DFT results

HfTiInAl [P4mm], neutral aluminum vacancy, supercell of 32 atoms
functional: r²SCAN
electronic density of states near the Fermi level (within about 0.4 eV): 0.769 states/eV per atom

Sc6RuTe2 [P31m], I substituting for Te, 1 in 6
functional: r2SCAN+SOC
electronic density of states near the Fermi level (within about 0.4 eV): 0.872 states/eV per atom

Sc7Ge2Te2 [Imm2]
functional: DFT-LDA
electronic density of states near the Fermi level (within about 0.4 eV): 1.055 states/eV per atom

kotulskite (PdTe) [P6<sub>3</sub>/mmc], selenium on the tellurium site, 1 in every 16 substituted
functional: r²SCAN
electronic density of states near the Fermi level (within about 0.4 eV): 0.515 states/eV per atom

Ti4VC2N3 [R3m]
functional: DFT-LDA
electronic density of states near the Fermi level (within about 0.4 eV): 0.405 states/eV per atom

Mn<sub>13</sub>Si<sub>3</sub> [Pm-3m], magnesium on the manganese site (site 2 of 4), 1 in every 26 substituted
functional: r²SCAN
remark: doubtful: the cells may be in different spin or electronic states, so their differences needn't come from the stated change
electronic density of states near the Fermi level (within about 0.4 eV): 0.744 states/eV per atom
spin polarization around the Fermi energy: -47.67 %
total spin moment m<sub>s</sub> of the cell: 23.59 μ_B
largest local spin magnetic moment μ<sub>spin</sub>: 3.551 μ_B

Hf<sub>5</sub>Ta<sub>2</sub>C<sub>7</sub> [P-1], neutral antisite tantalum on the hafnium sublattice (site 2 of 3), supercell of 28 atoms
functional: GGA-PBEsol
electronic density of states near the Fermi level (within about 0.4 eV): 0.228 states/eV per atom

Ba<sub>4</sub>AsSe<sub>2</sub> [Cmcm]
functional: r²SCAN
electronic density of states near the Fermi level (within about 0.4 eV): 0.558 states/eV per atom

OsRuFe<sub>2</sub>P<sub>4</sub> [Pm]
functional: GGA-PBEsol
electronic density of states near the Fermi level (within about 0.4 eV): 0.462 states/eV per atom
spin polarization around the Fermi energy: -8.53 %
VRH shear modulus G: 125.5 GPa
Young's modulus (Voigt–Reuss–Hill average): 320.4 GPa
maximum phonon frequency at Γ (simulation cell): 465.6 cm-1
largest local spin magnetic moment μ<sub>spin</sub>: 0.192 μ_B

W<sub>3</sub>MoGeSi<sub>7</sub> [Imm2], niobium on the tungsten site (next to 1 Ge and 9 Si), 1 in every 9 substituted
functional: r²SCAN
electronic density of states near the Fermi level (within about 0.4 eV): 0.171 states/eV per atom

MnFeBr<sub>4</sub> [R-3m], neutral iron vacancy, supercell of 24 atoms
functional: r2SCAN+rVV10
electronic density of states near the Fermi level (within about 0.4 eV): 0.325 states/eV per atom
spin polarization around the Fermi energy: -19.32 %
total spin moment m<sub>s</sub> of the cell: 33.99 μ_B
largest local spin magnetic moment μ<sub>spin</sub>: 4.597 μ_B

CoCN<sub>2</sub> [P6<sub>3</sub>/mmc], neutral antisite carbon on the nitrogen sublattice, supercell of 32 atoms
functional: HSE
electronic density of states near the Fermi level (within about 0.4 eV): 0.247 states/eV per atom